r²SCAN gives BaYSi4N7 (P63mc) an isochoric specific heat at 298 K of 0.466 J/(g K).

r2SCAN+U predicts that Ca2Mo3O8 (P63mc) has an isochoric specific heat at 298 K of 0.501 J/(g K).

r2SCAN+rVV10 gives MgCd2Se2S (Cmc21) an isochoric specific heat at 298 K of 0.319 J/(g K).

r²SCAN predicts that CuSCN (P63mc) has an isochoric specific heat at 298 K of 0.636 J/(g K).

r2SCAN+U gives SrCo2O4 (P21/m) an isochoric specific heat at 298 K of 0.468 J/(g K).

r2SCAN+U gives ZnInVF6 (C2) an isochoric specific heat at 298 K of 0.565 J/(g K).

r2SCAN+rVV10 predicts that Ca3As4 (Fdd2) has an isochoric specific heat at 298 K of 0.395 J/(g K).

r2SCAN+rVV10 predicts that IrTe6I3 (R-3c) has an isochoric specific heat at 298 K of 0.182 J/(g K).

r²SCAN gives Na2CaP2O7 (sodium calcium pyrophosphate) (P-1) an isochoric specific heat at 298 K of 0.797 J/(g K).

r2SCAN+U predicts that BiNiB3O7 (Aem2) has an isochoric specific heat at 298 K of 0.419 J/(g K).

r²SCAN gives CuMgP2O7 (P-1) an isochoric specific heat at 298 K of 0.676 J/(g K).

r²SCAN predicts that ordered Mg0.5Hg0.5O (R-3m) has an isochoric specific heat at 298 K of 0.309 J/(g K).

r²SCAN predicts that Ca3SnH2 (Cmcm) has an isochoric specific heat at 298 K of 0.437 J/(g K).

r²SCAN predicts that Sr9Cu2Zn4O14 (C2/m) has an isochoric specific heat at 298 K of 0.443 J/(g K).

r²SCAN predicts that Ba3SrN2F2 (Cm) has an isochoric specific heat at 298 K of 0.332 J/(g K).

r²SCAN gives SrAlSiN3 (P21) an isochoric specific heat at 298 K of 0.531 J/(g K).

r2SCAN+rVV10 predicts that RbI3 (rubidium triiodide) (Pnma) has an isochoric specific heat at 298 K of 0.212 J/(g K).

r²SCAN predicts that SrGe3S4 (Pm) has an isochoric specific heat at 298 K of 0.429 J/(g K).

r²SCAN predicts that AgScS2 (C2/m) has an isochoric specific heat at 298 K of 0.422 J/(g K).

r2SCAN+rVV10 gives AsF5 (P63/mmc) an isochoric specific heat at 298 K of 0.669 J/(g K).

r²SCAN predicts that Pb2(BO3)Br (P321) has an isochoric specific heat at 298 K of 0.241 J/(g K).

r²SCAN gives MgZn2F6 (P-31m) an isochoric specific heat at 298 K of 0.708 J/(g K).

r2SCAN+rVV10 gives Zn3In2Te6 (R3) an isochoric specific heat at 298 K of 0.223 J/(g K).

r²SCAN gives Mg3BN3 (magnesium boron nitride) (P4/mmm) an isochoric specific heat at 298 K of 0.968 J/(g K).

r2SCAN+U gives MgMnSiO4 (Pnma) an isochoric specific heat at 298 K of 0.710 J/(g K).

r2SCAN+rVV10 gives ordered Cd0.5Zn0.5Te (P3m1) an isochoric specific heat at 298 K of 0.224 J/(g K).

r²SCAN gives delta-Ho2Si2O7 (Pnma) an isochoric specific heat at 298 K of 0.378 J/(g K).

r2SCAN+rVV10 gives CsNaPH (P3m1) an isochoric specific heat at 298 K of 0.451 J/(g K).

r²SCAN gives CdZnS2 (Pna21) an isochoric specific heat at 298 K of 0.378 J/(g K).

r²SCAN gives Y(SeO3)F (P21/m) an isochoric specific heat at 298 K of 0.502 J/(g K).

r²SCAN predicts that AgPtRhO4 (Imma) has an isochoric specific heat at 298 K of 0.279 J/(g K).

r2SCAN+U predicts that K4Fe2O5 (P21/c) has an isochoric specific heat at 298 K of 0.669 J/(g K).